{"formula": "GaAs (gallium(III) arsenide)", "sg": "F-43m", "case": "in uniaxial strain normal to (110), lateral lattice held", "xc": "RPBE", "true tensile stress at 1.2% strain [GPa]": 1.31, "true tensile stress at 3% strain [GPa]": 3.08, "true tensile stress at 6% strain [GPa]": 5.60, "true tensile stress at 9% strain [GPa]": 7.56, "true tensile stress at 12% strain [GPa]": 9.02, "true tensile stress at 15% strain [GPa]": 10.1}
{"formula": "unsupported 8-cation-layer (011) slab cleaved from ferroelectric o-ZrO2 (Pca21)", "case": "polar axis c, with 1 HCl taken up on each face per 38 Å² cell", "xc": "r2SCAN+rVV10", "remark": "not checked against measurements; it may have no barrier to the lower form; sensitive to the arrangement of H; only metastable; the k-mesh can miss a band edge", "bulk-referenced electron affinity (positive polarization face) [eV]": 2.97, "bulk-referenced electron affinity (negative polarization face) [eV]": 4.80}
{"formula": "clean Si(001)-(2×1) with a top layer of Sb", "case": "neutral In atom on Si's site, 2.36 nm² cell", "xc": "rev-vdW-DF2//r2SCAN+rVV10", "remark": "r2SCAN+rVV10 missed its lab check; includes a rearrangement of the surface; its electronic state is in doubt", "third-layer segregation energy under a dimer row, referenced to the ninth layer, negative if favourable [eV]": 0.09}
{"formula": "alpha-quartz silicon dioxide", "sg": "P3221", "case": "Al-N pair (Al_{Si}–N_{O}), charge +1, spin 1/2, about C1 symmetry, nucleus: O with 2 Si at 1.59 to 1.63 Å, 2.73 Å from the atom with the most spin", "xc": "r2SCAN on HSE06 geometries", "¹⁷O nuclear quadrupole coupling e²Qq/h [MHz]": -5.08, "spin-up minus spin-down electron count in the atom's Voronoi cell [electrons]": 0.024}
{"formula": "Si–Sn bond oxidation by peracetic acid in water (SiH3–SnH3 cluster model of SiGeSn)", "case": "3 further explicit waters, etchant at 1 mol/L, one-step oxidation", "xc": "LC-ωPBE-D3(BJ)/SMD//B3LYP-D4", "remark": "this method missed its lab check", "free energy of the pre-reaction complex with respect to the isolated reactants at 25 °C [kJ mol⁻¹]": 22.7, "Gibbs energy of the transition state relative to the separated reactants (Si-O forms, Sn-O forms, Si-Sn breaks, O-O breaks and 2 H transfers, 25 °C) [kJ/mol]": 122.1, "Gibbs energy ΔG of the post-reactive complex relative to the reactants at infinite separation (25 °C) [kJ mol⁻¹]": -404.2}
{"formula": "Mo((CH3)3CN)2(N(CH3)2)2 adsorbed on Si-terminated Mo3Si(110)", "xc": "rev-vdW-DF2", "remark": "this method missed its lab check", "ΔE_ads (negative for stable adsorption) [eV]": -3.11, "energy of formation from Mo(s), CH4(g), NH3(g) and H2(g) [eV]": 7.41}
{"formula": "gaseous Mo(CO)⁻", "case": "quartet, anion of: carbonylmolybdenum", "xc": "PBE0-D3(BJ)//ωB97X-D3(BJ)", "remark": "a ground state's spin is unsure", "sextet–quartet electronic energy gap, E(sextet) − E(quartet) [eV]": 0.07, "change in electronic energy from quartet to doublet [eV]": 0.32}
{"formula": "HfO2/SiO2/Si(001) stack with La doping in the dielectric", "case": "Si atom (bonded to 4 O at 1.59 to 1.66 Å; 2.4 Å into the amorphous SiO2 from the Si/SiO2 interface at the channel's upper face) in a stack", "xc": "hybrid DFT (HSE06)", "remark": "one small model of the interface", "silicon partial atomic charge (IAO scheme, ground state) [e]": 1.82}
{"formula": "amorphous In-Ga-Zn oxide (In:Ga:Zn = 2:2:1)", "case": "O atom (bonded to 1 In and 2 Ga; 3.32 Å from the defect) at interstitial H (charge +1; as a hydroxyl; nearest metals Ga at 2.4 Å, In at 2.5 Å, Zn at 2.8 Å, Ga at 2.9 Å and In at 3.4 Å)", "xc": "DFT (r2SCAN)", "remark": "such values missed their lab check; a learned potential made the glass", "¹⁷O C_Q [MHz]": 4.93, "asymmetry ηQ of the quadrupole coupling tensor": 0.86}
{"formula": "Al-terminated C2/m CuAl(001) with 15.8 O atoms per nm², deposited at random and annealed", "case": "mean of 2 samples, cut with its top layer 0.22 Å above the next (Al) layer, termination variant 1, 146 Å² surface cell, cell with β = 125°", "xc": "DFT (r2SCAN)", "remark": "the bare face reconstructs in this cell", "d(Al–O), mean over bonds between added atoms and substrate [Å]": 1.81, "d(Cu–O), mean over bonds between added atoms and substrate [Å]": 2.23}
{"formula": "tetragonal perovskite BTO", "case": "H on the O site, on the 1b site with 2 Ti neighbours at a mean 2.05 Å", "xc": "DD-RSH-CAM", "remark": "the perfect host is probably unstable at 0 K; this method missed its lab check", "(0/+) level relative to the valence band maximum [eV]": 3.30, "(0/+) level's depth below the conduction band minimum [eV]": 1.06}
{"formula": "an isolated pair of neutral Ne and Ba atoms", "case": "lowest electronic state found", "xc": "scalar-relativistic r2SCAN", "remark": "the basis may hold a barely bound electron too tightly", "gap from the lowest to the next electron configuration found with the atoms 0.35 Å apart [eV]": 0.92}
{"formula": "clean (110) surface of tungsten", "case": "O atom (bonded to C, and to W of the surface; accepting an H bond from O) of intact adsorbed acetylacetone (enol), coverage 0.88 per nm²", "xc": "RPBE ΔSCF on r2SCAN+rVV10 geometries", "remark": "not checked against measurements", "core-level O 1s binding-energy shift (relative to O bonded to C in gaseous Hacac, after adding the adsorbate-free surface's work function) [eV]": -1.21}
{"formula": "gas-phase reaction Zr(OMe)4(py) → Zr(OMe)4 + pyridine", "case": "py: pyridine", "xc": "CCSD(T)//PBE0-D3(BJ)", "remark": "not checked against measurements", "bond dissociation enthalpy, ΔH_298 [kJ mol⁻¹]": 64.5}
{"formula": "bare wurtzite ZnO(10-10)", "case": "ordered monolayer of the thiol C12H26S (R-SH → RS* + H*, R = dodecyl, H* on a surface anion), 3.98 molecules per nm², 2 per cell", "xc": "rev-vdW-DF2", "remark": "this kind of calculation missed its lab check; such tilts were far too large", "average chain tilt angle with respect to the surface normal [°]": 46.5}
{"formula": "first transition state in the aqueous cleavage of the Si-H bond of Si(GeH3)2(OH)-H (a cluster model of SiGe) by F⁻", "case": "3 further explicit waters, etchant at 1 mol/L, associative path; at this point: Si-F forms", "xc": "B3LYP-D4/C-PCM", "distance between the central Si and the leaving H [Å]": 1.486, "magnitude of the imaginary vibrational frequency [cm^-1]": 120, "r(Si–F, forming) [Å]": 2.143, "angle of the bond being formed to the leaving-group bond [°]": 81}
{"formula": "(110)-stacked superlattice of MgO and BeO, both in the sodium chloride structure", "case": "2 and 1 cation planes in turn, stress-free, space group P21/m, pseudocubic axes a ≤ b, single domain at 0 K and fixed strain", "xc": "DFT (LDA)", "remark": "not checked against measurements; r2SCAN+rVV10 misses the rise in permittivity seen in real (Be,Mg)O films", "Tr(ε_static)/3": 9.01, "static dielectric constant perpendicular to the layers": 7.60, "εs along a": 8.33, "b-axis static dielectric constant": 8.33, "static dielectric constant along c": 10.4}
{"formula": "InGaZnO4 in the amorphous phase", "case": "In atom (bonded to 5 O; to 6 O without the defect; 3.72 Å from the defect) at an O vacancy (charge +2; the missing O was bonded to 3 In and 1 Zn; nearest metals Zn at 1.7 Å, In at 2.2 Å, In at 2.3 Å, Ga at 3.1 Å and Ga at 3.3 Å)", "xc": "HSE06 on r2SCAN geometries", "remark": "such values missed their lab check, which had only other elements; a learned potential made the glass; includes a lasting rearrangement of the glass", "¹¹⁵In nuclear quadrupole coupling constant (C_Q) [MHz]": -329}
{"formula": "gaseous RuBr4", "xc": "PBE0-D3(BJ)", "central-atom-to-ligand Ru-Br distance [Å]": 2.306, "intrinsic atomic orbital (IAO) charge of the central Ru atom [e]": 0.75, "Bader charge of the central Ru atom [e]": 0.98}
{"formula": "a 5-atom Ir cluster on bare WC(0001), ending in W", "case": "lowest form found, unreacted with the surface", "xc": "RPBE", "remark": "the same calculation in r2SCAN+rVV10 missed its lab check; a larger cell may hold a lower, longer shape", "energy released per atom when isolated adatoms aggregate into the cluster (positive if exothermic) [eV]": 0.19, "dissociation energy for loss of one atom as an isolated adatom [eV]": 0.27, "energy per atom relative to the bulk metal [eV]": -0.26, "per-atom atomization energy of the supported cluster, to free atoms and the bare surface [eV]": 6.79, "E_3 + E_2 − EN (adsorbed clusters, N the total number of atoms) [eV]": 0.62}
{"formula": "dissociation step *CH3N(C)CHC → *CH3NC + *CHC on the (111) facet of Ni", "xc": "harmonic transition-state theory on optB88-vdW//rev-vdW-DF2", "remark": "the same calculation in rev-vdW-DF2 missed its lab check on barriers", "log₁₀ of the forward rate constant kf (s⁻¹) at 200 °C": 2.2, "log₁₀ of the forward rate constant kf (s⁻¹) at 300 °C": 4.2, "log₁₀ of the forward rate constant kf (s⁻¹) at 400 °C": 5.6, "log10 of the reverse rate constant in s⁻¹ at 300 °C, per site at unit coverages": 1.5}
{"formula": "gas-phase reaction SiH3(NMe2) → SiH(NMe2) + H2", "xc": "ωB97M(2)//PBE0-D3(BJ)", "remark": "the same calculation in ωB97M-V missed its lab check", "ΔH‡ (298 K), one step [kJ mol⁻¹]": 262.9}
{"formula": "NaTaO3 in its perovskite form", "case": "(001) film at 0% biaxial strain, space group Pnma, pseudocubic axes a ≤ b", "xc": "DFT (LDA)", "remark": "the same calculation in PBEsol on the r2SCAN+rVV10 structure missed its lab check", "ε∞,aa": 5.29, "b-axis optical permittivity": 5.31, "optical dielectric constant along the c axis": 5.29}
{"formula": "a stack of amorphous HfO2 between Pt(111) electrodes", "xc": "LAK", "remark": "one small model of the interface; run without spin", "Bader electrons gained by the electrode per unit interface area [per nm²]": 0.64}